Computed values

In2GeSe (space group I41/amd)
functional: r2SCAN+rVV10
volume per atom: 23 A^3/atom

rubidium erbium copper selenide (RbEr₂Cu₃Se₅) (space group Cmcm, No. 63)
functional: r2SCAN
calculated density: 6.68 g/cm³
formation energy with respect to competing phases: 1 meV per atom

SrCo2(AsO4)2 (space group I41cd), neutral O vacancy, O-rich
functional: r2SCAN+U
defect formation energy: 2.9 eV

Y-W-Ni-Bi compound Y₈WNi₈Bi₇ (space group F4̄3m, No. 216)
functional: r2SCAN
calculated density: 8.73 g/cm³
formation energy with respect to competing phases: 176 meV per atom
cohesion energy: 4.49 eV/atom

Gd-Pd-Al compound GdPdAl (space group P6̄2m, No. 189)
functional: r2SCAN
ΔHf: -0.9 eV/atom

Zn₄SeS₃ (space group I4̄2m, No. 121)
functional: r2SCAN+rVV10
modulus of rigidity: 34 GPa
Young's modulus E: 89 GPa

LiNi5Si3 (space group P63/mcm)
functional: r2SCAN
ΔHf: -0.4 eV/atom

V16TeSe15 (space group Fmm2)
functional: r2SCAN
bulk elastic modulus: 83 GPa

CaSb₄Te₇ (space group P3̄m1, No. 164)
functional: vdW-DF3-opt2
calculated density: 6.04 g/cm³
formation energy with respect to competing phases: 21 meV per atom

hafnium nickel silicide (HfNi₃Si₂) (space group C2/m, No. 12)
functional: r2SCAN
magnetic moment per atom: 0.0 μB/atom

CrNi27Si26 (space group Pm-3m)
functional: PBEsol
remark: the magnetic order is undecided
largest atomic magnetic moment: 1.76 μ_B
magnetisation μ0M: 0.05 T
absolute DOS spin polarization at EF: 19 %

Sc2InSe (space group P63/mmc)
functional: r2SCAN
volume per atom: 23 A^3/atom

TaNb4W4 (space group I4/mmm)
functional: r2SCAN
magnetic moment per atom: 0.0 μB/atom

elpasolite-type N₂H₈NaGaF₆
functional: HSE06
calculated minimum vertical gap between the valence and conduction bands: 8.52 eV

barium manganese ruthenium oxide (Ba₃Mn₂RuO₉) (space group R3m, No. 160), (112̄0) facet
functional: the study of adsorption in HSE06 (starting from r2SCAN's structures)
OH adsorption energy (HSE06): -0.64 eV

Na₃GeTe₃(1 1 1̄) surface (space group C2/c, No. 15)
functional: r2SCAN+rVV10
remark: perhaps lowered by a distortion
E_surf: 0.3 J/m2